Crystal; Case; Functional; Remark; Gallium-69 contact hyperfine constant [MHz]; Anisotropic part (A∥ − a_iso)/2 of the ⁶⁹Ga hyperfine interaction [MHz]
wurtzite GaN; complex of manganese substituting for gallium and lithium substituting for gallium, charge 0, spin 1, about Cs symmetry, nucleus: Ga with 4 N at 1.93 to 2.01 Å, 3.2 Å from the atom with the most spin, mean of 2 alike; r²SCAN on HSE06 geometries; "the isotropic part lacks core polarization; in a test radical the isotropic part was over 25% off the all-electron value"; 28.6; 2.22